BaPdIn2Ge (space group I4mm) / DFT (r2SCAN) / bulk modulus: 62 GPa
BaPdIn3 (space group I4mm) / DFT (r2SCAN) / field gradient Vzz (Ba): 5.12 ×10²¹ V/m² / field gradient's asymmetry (Ba): 0.00 / quadrupole coupling size (Ba): 29.2 MHz / highest NQR line (Ba): 14.6 MHz / field gradient Vzz (Pd): -0.82 ×10²¹ V/m² / field gradient's asymmetry (Pd): 0.00
BaHgPdF6 (space group C2) / DFT (r2SCAN) / electrons per atom (filled shells, F 2p): 5.7 / band centre from the valence band top (filled shells, F 2p): -3.42 eV
trigonal CN2Ta6 (space group No. 162) / DFT (r2SCAN) / bulk modulus: 296 GPa
tetragonal CoFePt2 (space group No. 123) / DFT (r2SCAN) / resistivity times mean free path along worst axis: 11.1 ×10⁻¹⁶ Ω m² / spin polarisation of current: 56 %
tetragonal Ga3LaPt4Sr2 (space group No. 115) / DFT (r2SCAN) / mean Bader charge (Sr): 1.43 e / mean Bader charge (La): 1.37 e / mean Bader charge (Pt): -1.28 e / mean Bader charge (Ga): 0.29 e
tetragonal AsMn3N (space group No. 140) / DFT (r2SCAN) / mean Bader basin volume (Mn): 11.2 Å³ / mean Bader basin volume (As): 23.4 Å³ / mean Bader basin volume (N): 11.4 Å³
tetragonal NaPPdS4 (space group No. 140) / DFT (r2SCAN) / elastic constant (C11): 23.6 GPa / elastic constant (C12): 14.0 GPa / elastic constant (C13): 9.9 GPa / elastic constant (C33): 142 GPa / elastic constant (C44): 10.4 GPa / elastic constant (C66): 12.1 GPa